Calculated properties

* reaction TiCl(OH)3(g) + e⁻ → Ti(OH)3(g) + Cl⁻(g): r²SCAN-D4//ωB97X-D3(BJ) (remark: not checked against measurements) thermochemical threshold energy at 0 K 0.93 eV
* the gas-phase dissociative ionization e⁻ + GaMe(OH) → Ga(OH)⁺ + CH3 + 2 e⁻: B2GP-PLYP-D3(BJ)//ωB97X-D3(BJ) (remark: not checked against measurements) thermochemical threshold energy at 0 K 10.44 eV
* gas-phase electron-impact dissociative ionization SeOF + e⁻ → O⁺ + SeF + 2e⁻: B2GP-PLYP-D3(BJ)//ωB97X-D3(BJ) (remark: not checked against measurements) thermochemical threshold energy at 0 K 17.94 eV
* gas-phase electron-impact dissociative ionization GeOF2 + e⁻ → O⁺ + GeF2 + 2e⁻: B2GP-PLYP-D3(BJ)//ωB97X-D3(BJ) (remark: not checked against measurements) thermochemical threshold energy at 0 K 16.59 eV
* gas-phase dissociative ionization e⁻ + ZrCp(OH)3 → ZrCp(OH)2 + OH⁺ + 2 e⁻: ωB97M-V//ωB97X-D3(BJ) (remark: not checked against measurements) thermochemical threshold energy at 0 K 18.01 eV
* gas-phase dissociative ionization e⁻ + SnH3Me → SnH2Me⁺ + H + 2 e⁻: r²SCAN-D4//ωB97X-D3(BJ) (remark: not checked against measurements) thermochemical threshold energy at 0 K 10.33 eV
* gas-phase dissociative electron attachment e⁻ + Ga(acac)2 → Ga(acac)⁻ + acac, acac: acetylacetonato: PBE0-D3(BJ)//ωB97X-D3(BJ) (remark: not checked against measurements) thermochemical threshold energy at 0 K 1.69 eV
* gas-phase electron-impact dissociative ionization ZnH(NH2) + e⁻ → H⁺ + Zn(NH2) + 2e⁻: CCSD(T)//ωB97X-D3(BJ) (remark: not checked against measurements) thermochemical threshold energy at 0 K 17.12 eV
* gas-phase ion-pair formation e⁻ + MoCp(NH2)2 → Mo(NH2)2⁺ + Cp⁻ + e⁻: PBE0-D3(BJ)//ωB97X-D3(BJ) (remark: not checked against measurements; a ground state's spin is unsure) thermochemical threshold energy at 0 K 8.42 eV
* gas-phase ion-pair formation e⁻ + YCl3(NHMe2) → YCl3⁻ + HNMe2⁺ + e⁻: r²SCAN-D4//ωB97X-D3(BJ) (remark: not checked against measurements) thermochemical threshold energy at 0 K 8.02 eV
* dissociative attachment of a free electron to IrOCl3 (gas phase, products IrOCl2⁻ and Cl): PBE0-D3(BJ)//ωB97X-D3(BJ) (remark: not checked against measurements) thermochemical threshold energy at 0 K -0.65 eV
* the gas-phase dissociative ionization e⁻ + CoI3 → CoI2⁺ + I + 2 e⁻: B2GP-PLYP-D3(BJ)//ωB97X-D3(BJ) (remark: not checked against measurements; includes a large, rough spin-orbit shift; a ground state's spin is unsure) thermochemical threshold energy at 0 K 10.05 eV